PBEsol ΔSCF on r2SCAN+rVV10 geometries gives a surface Ru atom (bonded to 9 Ru, and to F of the adsorbate; 1.2 Å below the adsorbate-free surface's top heavy atom; one of 2 alike) beside reacted F2 (split into 2 × F (on Ru)) on Ru(0001), with a quarter layer of O in hcp hollows (2×2) (coverage 0.99 per nm²) (remark: its lab check passed, but had no case like this; other products may be lower) a Ru 3d5/2 core-electron binding energy (CEBE) from EF on a scale anchored to one measured line of 280.08 eV and a Ru 3d5/2 core-level shift with respect to the substrate line of 0.09 eV.
PBEsol ΔSCF on r2SCAN+rVV10 geometries predicts that a surface Ru atom (bonded to 6 Al and 4 Ru, and to I of the adsorbate; level with the adsorbate-free surface's top heavy atom; one of 6 alike) beside reacted TiI4 (split into I3Ti (on Al and Ru) and I (on Al and Ru)) on RuAl(110) (clean surface) (coverage 1.00 per nm²) (remark: its lab check passed, but had no case like this; its calibration, in a metal, may not carry over; other products may be lower) has a Ru 3d5/2 core-electron binding energy (CEBE) from EF on a scale anchored to one measured line of 278.58 eV.